Simulation summary

- orthorhombic gallium ferrite: DFT-r2SCAN volume 10.4 Å³/atom
- Sc₂V₃O₈ [C2/m, monoclinic]: DFT-HSE06 volume 10.8 Å³/atom
- CaIF [P4/nmm, tetragonal]: diffusion Monte Carlo on cohesion (with LDA's fixed nodes, against r2SCAN) correction by diffusion Monte Carlo to the cohesive energy 0.03 eV per atom
- Sm₃CoGa₂ [Pnma, orthorhombic]: DFT-r2SCAN (remark: 4f moments left out) magnetic moment 0.00 μB/atom
- BiCu₆O₈Br [Fm3̄m, cubic]: r2SCAN+U magnetic moment 0.00 μB/atom
- Zn₂Ge₂Sb₃P [C2, monoclinic]: DFT-r2SCAN volume 26.1 Å³/atom
- LiBSe2 [I-42d]: DFT-r2SCAN volume 17.8 Å³/atom
- Sr2AlNbO6 [Fm-3m], (100) surface: DFT-r2SCAN surface energy 1.38 J/m2
- Fe₆Ga₂B [P3̄m1, trigonal]: r2SCAN with spin-orbit coupling, self-consistent self-consistent anisotropy constant K in r2SCAN 0.53 MJ/m³, self-consistent anisotropy energy per magnetic atom in r2SCAN 0.058 meV
- (110)-oriented Pd₂Ag₅Au₂ surface [P1̄, triclinic]: DFT-r2SCAN work function 4.70 eV
- ZrSeS [P2₁/m, monoclinic]: r2SCAN+rVV10 shear modulus 24 GPa, Young's modulus 58 GPa
- CaY₂BeO₅ [Pnma, orthorhombic]: diffusion Monte Carlo on cohesion (with LDA's fixed nodes) cohesive energy by diffusion Monte Carlo 6.54 eV per atom
- Föppl-structure lithium peroxide: DFT-r2SCAN density 2.39 g/cm³, energy above competing phases -34 meV/atom, cohesive energy 3.74 eV/atom [lab value: density 2.31 g/cm³ (hexagonal, 298 K)]
- beta-Zr₂N₂S: AFQMC on cohesion (with the RPA's size correction) cohesive energy by AFQMC 6.956 eV per atom, share of the cohesive energy that comes from correlation 38 %
- MAX-phase Ti₂GaN: anisotropic Eliashberg theory in r2SCAN superconducting temperature by anisotropic Eliashberg theory in r2SCAN 0.0 K
- Ba8Y4CuMo3O24 [I4/mmm]: r2SCAN+U+rVV10 magnetic moment 0.00 μB/atom